We ran r2SCAN on K4Li2AlGaP4 (space group I222) and found that its harmonic mean of the directional hole effective masses is 1.976 m_e.
When NaAgI6 (space group P-1, #2) ((001)-plane biaxial strain: +0.75%) is calculated with PBEsol, the harmonic mean of the directional hole effective masses is 0.251 m_e, the strain energy Es is 0.167 meV/atom and the ⟨σ∥⟩ (tension positive) is 0.097 GPa.
When Mg2Ge2SbPAs2 (space group P1) is calculated with r2SCAN, the harmonic mean of the directional hole effective masses is 0.195 m_e.
When PbSnS3 (space group P4/mbm, #127) is calculated with r2SCAN (remark: doubtful: the gap is so narrow that the bands may be inverted), the harmonic mean of the directional hole effective masses is 0.508 m_e.
When LaKF4 (space group P4/mmm, #123) (cell parameters taken from LaAgF4) is calculated with PBEsol (remark: doubtful), the harmonic mean of the directional hole effective masses is 2.435 m_e.
We ran r2SCAN+D3(BJ) on C4H20B4Cl2N2O6 (space group P-1, #2) (P = 3 GPa) (remark: doubtful) and found that its harmonic mean of the directional hole effective masses is 5.357 m_e.
We ran LDA on Na2Ga2SeTe3 (space group Fmm2, #42) (+2.4% biaxial strain in (010), no Poisson relaxation) and found that its harmonic mean of the directional hole effective masses is 0.495 m_e.
When C7H8As2O2 (space group Cc, #9) is calculated with HSE06+D3 (remark: doubtful), the harmonic mean of the directional hole effective masses is 2.900 m_e.
We ran HISS on Fe2Te3O12 (space group P21/c, #14) (remark: not the ground state; doubtful) and found that its harmonic mean of the directional hole effective masses is 2.092 m_e.
When RaSb2O6 (space group P-31m, #162) is calculated with LAK (remark: doubtful), the harmonic mean of the directional hole effective masses is 1.917 m_e.
When C4H12F4O2Se2Sn2 (space group P-1, #2) (uniaxially strained by +1.2% along [100]) is calculated with r2SCAN+D3(BJ)-ATM, the harmonic mean of the directional hole effective masses is 2.292 m_e.
We ran LDA (VWN) on LiAuAl2Se4 (space group I-42m, #121) (remark: doubtful) and found that its harmonic mean of the directional hole effective masses is 0.829 m_e.
We ran r2SCAN on NaFeO3 (space group R-3, #148) (remark: doubtful) and found that its harmonic mean of the directional hole effective masses is 3.022 m_e.
We ran PBEsol on HgMg2Zn2SeTe4 (space group Cm, #8) ((010)-plane biaxial strain: -1%) and found that its harmonic mean of the directional hole effective masses is 0.183 m_e, its strain energy Es is 1.487 meV/atom and its ⟨σ∥⟩ (tension positive) is -0.757 GPa.
We ran TASK on ZrSn2S4Se2 (space group Cm) (+2.4% uniaxial strain along [010]) (remark: doubtful) and found that its harmonic mean of the directional hole effective masses is 1.205 m_e.
We ran r2SCAN on CaCdOS (space group P63mc, #186) (uniaxially strained by +1% along [0001]) and found that its harmonic mean of the directional hole effective masses is 0.565 m_e.